At the DFT (r2SCAN) level, Mg₂In in P6̄2m shows a magnetic moment of 0.00 μ_B/atom.
At the DFT (r2SCAN) level, AgRhS₂ in P3̄1m shows a magnetic moment of 0.00 μ_B/atom.
According to r²SCAN+rVV10, LaSbPo in P2₁/m has a magnetic moment of 0.00 μ_B/atom.
According to DFT (r2SCAN), CaBiO₂Cl in Cmcm has a magnetic moment of 0.00 μ_B/atom.
At the DFT (r2SCAN) level, cubic rubidium hexafluorotitanate in Fm3̄m shows a magnetic moment of 0.00 μ_B/atom.
At the DFT (r2SCAN) level, NaLi₂H₃ in C2/m shows a magnetic moment of 0.00 μ_B/atom.
According to DFT (PBE), Th₂Pt₂Te in I4/mmm has a magnetic moment of 0.00 μ_B/atom.
At the DFT (PBEsol) level, YSb2O6 in P-31m shows a magnetic moment of 0.00 μ_B/atom.
According to DFT (r2SCAN), Ga2SiO5 in Pnma has a magnetic moment of 0.00 μ_B/atom.
At the DFT (r2SCAN) level, InZrS₂ in P3̄m1 shows a magnetic moment of 0.00 μ_B/atom.
According to DFT (r2SCAN), Sb₂AsF₉ in Ama2 has a magnetic moment of 0.00 μ_B/atom.
According to vdW-DF-cx, silicon monoselenide in Cmcm has a magnetic moment of 0.00 μ_B/atom.
According to optB86b-vdW, Hg₃PoF₆ in P1 has a magnetic moment of 0.00 μ_B/atom.
According to DFT (PBE), Ba₃CdIn₂ in P3̄m1 has a magnetic moment of 0.00 μ_B/atom.
At the DFT (r2SCAN) level, NiBi₆Br in Cm shows a magnetic moment of 0.00 μ_B/atom.
According to DFT (r2SCAN), Ta₂CrOs in Fm3̄m has a magnetic moment of 0.00 μ_B/atom.